Calculated properties

Crystal	Space group	Case	measured	Method	Remark	Result
Sc-Rh-Pt-Zn compound Sc4RhPt2Zn	R-3m, #166	(10-10) facet, t_film = 4.0 Å	-	PBEsol	-	vacuum work function 3.3 eV
cesium sodium vanadium iodide (Cs2NaVI6)	P-3m1, #164	neutral cesium self-interstitial, supercell size: 30 atoms, reference: pure elements	-	PBEsol	-	formation enthalpy -1.4 eV
Rh-Ni compound RhNi4	I4/mmm, #139	(1 1 0) facet, t_film = 7.2 Å	-	HSE06	doubtful: the run may have ended in a false, metastable or unconverged electronic or spin state	density of states N(E) averaged over approximately EF ± 0.2 eV 0.306 states/eV per atom; DOS spin polarization near EF -31.54 %; largest atomic spin magnetic moment 1.194 μB
W-Ag compound W4Ag	I4/m, #87	substitutional gold impurity at the silver site, substitution level 1/5	-	rMS-RPBEl	doubtful: it includes the strain energy of another functional's geometry	energy of substitution -0.8 eV
BaGeAs2	I-42d	(110) surface, 7.9 Å film	-	HSE06	-	calculated minimum direct band gap 1.636 eV
Ti-V-W compound Ti2V5W5	P3m1, #156	substitutional tantalum impurity at the vanadium site (next to 2 Ti, 3 V and 9 W), substitution level 1/15	-	WC	doubtful: it includes the strain energy of another functional's geometry	energy of substitution 0.1 eV
Ti-Al compound Ti5Al	Cmmm, #65	-	-	r2SCAN	-	density of states N(E) averaged over approximately EF ± 0.4 eV 1.179 states/eV per atom
Ti8Si2C3N3	P-3m1, #164	-	-	LDA	-	density of states N(E) averaged over approximately EF ± 0.4 eV 0.321 states/eV per atom
SrHOBr	C2/m, #12	(0 1 0) facet, t_film = 4.2 Å	-	HSE06	-	VBM depth below vacuum 7.1 eV
Mg-Hf-Co compound Mg3HfCo8	P3m1, #156	neutral magnesium vacancy (next to 12 Co and 4 Mg), periodic cell with 36 atoms	-	PBEsol+DMFT	-	highest long-lived on-site d-electron moment in the paramagnetic (PM) phase 0.595 μB; maximum short-time (τ = 0) d-shell moment 1.525 μB
Mg2Pd5Ag3Au2	Cm	-	-	r2SCAN	-	cell volume per atom 16 Å3/atom
ordered Hf0.5Zr0.5Ga3	P4/mmm, #123	-	-	r2SCAN+SOC	-	density of states N(E) averaged over approximately EF ± 0.4 eV 0.376 states/eV per atom
CaSi2O5	P-1, #2	substitutional indium impurity at the silicon site (site 5 of 5), substitution level 1/8	-	SCAN+rVV10	-	net spin magnetic moment per cell 1 μB; largest atomic spin magnetic moment 0.528 μB
Cs4Fe2O5	C2/c	Mg substituting for Fe, 1 in 8	-	r2SCAN	not the ground state	energy of substitution -1.3 eV
lanthanum tantalum germanide (LaTaGe)	P4/nmm, #129	-	-	HSEsol	-	density of states N(E) averaged over approximately EF ± 0.2 eV 0.587 states/eV per atom
Nb2WS5Se	Cm	neutral W vacancy, 36-atom cell, from the pure elements	-	r2SCAN	doubtful: it includes the strain energy of another functional's geometry	formation enthalpy 5.4 eV
L12 Al3Ti	-	substitutional tungsten impurity at the titanium site, 12.5% W substitution	-	LDA	-	density of states N(E) averaged over approximately EF ± 0.4 eV 0.605 states/eV per atom
Sc2GeSb2Te7	P-3m1	neutral Sb-on-Sc antisite, 36-atom cell, from the pure elements	-	r2SCAN+rVV10	-	formation enthalpy 2.9 eV
tantalum platinum selenide (TaPt2Se6)	P-3m1, #164	substitutional bismuth impurity at the tantalum site, substitution level 1/4	-	vdW-DF3-opt1	-	density of states N(E) averaged over approximately EF ± 0.4 eV 0.244 states/eV per atom
In2AlP3	C2221	neutral Al vacancy, 24-atom cell	-	HSE06	-	calculated largest gap near EF 1.679 eV; calculated E_gap (HOMO-LUMO) 0.000 eV
Mg2CoSn	P63/mmc	(11-20) surface, 8.8 Å film	-	HSE06	-	calculated VBM–CBM gap 0.0 eV
rubidium lithium aluminum hydride (Rb2LiAlH6)	Fm-3m, #225	(1 1 0) facet, t_film = 5.6 Å	-	HSE06	-	EA 1.5 eV
Co-Cu compound Co5Cu	P-6m2, #187	(11-20) facet, t_film = 6.2 Å	-	r2SCAN	-	density of states N(E) averaged over approximately EF ± 0.2 eV 0.795 states/eV per atom; DOS spin polarization near EF -61.94 %; largest atomic spin magnetic moment 2.103 μB
In4Zn4PO9	Cm, #8	two solute atoms far from each other	-	PBEsol	doubtful: the moment doesn't fit the electron count, so bands are partly filled on this k-mesh	net spin magnetic moment per cell 1.717 μB; largest atomic spin magnetic moment 0.368 μB
ordered Sn2HgS1.5Te1.5	Pm, #6	-	-	GW (G₀W₀@r2SCAN)	-	calculated VBM–CBM gap 0.8 eV
corundum-type Ga2O3	-	-	band gap = 5.1 eV (α, corundum)	r2SCANh	-	calculated largest gap near EF 4.456 eV; calculated E_gap (HOMO-LUMO) 4.456 eV
ordered In0.6Ga0.4P0.8Sb0.2	Cm, #8	(0 1 0) facet, t_film = 4.1 Å	-	r2SCAN	-	calculated VBM–CBM gap 2.0 eV
zirconium cobalt germanide (Zr2CoGe)	P21/m, #11	-	-	MACE-MPA-0 (machine-learned potential)	-	isotropic shear modulus μ (Hill approximation) 42.97 GPa; isotropic Young's modulus in the Voigt–Reuss–Hill (VRH) scheme 115.6 GPa; Poisson's ratio (Hill) 0.345; isotropic aggregate VP 5.015 km/s; polycrystalline transverse sound velocity 2.438 km/s; Debye characteristic temperature from elastic data 311.0 K
hcp Ru	-	(10-11) facet, t_film = 8.2 Å	Ru (hexagonal close packed, P63/mmc): work function = 4.71 eV	PBEsol	-	vacuum work function 5.1 eV
Zr2Hf2C3O	R-3m, #166	-	-	r2SCAN	-	density of states N(E) averaged over approximately EF ± 0.4 eV 0.280 states/eV per atom
NbPd2	Immm	Zn substituting for Pd, 1 in 18	-	PET-OMAD-S (machine-learned potential)	-	energy of substitution 0.4 eV
hafnium tantalum antimonide (HfTaSb2)	P21, #4	-	-	HSE06	-	density of states N(E) averaged over approximately EF ± 0.4 eV 0.384 states/eV per atom; isotropic shear modulus μ (Hill approximation) 68.61 GPa; isotropic Young's modulus in the Voigt–Reuss–Hill (VRH) scheme 177.0 GPa; highest phonon frequency at q = 0 for the cell used in the calculation 210.9 cm^-1; Poisson's ratio (Hill) 0.290; isotropic aggregate VP 4.381 km/s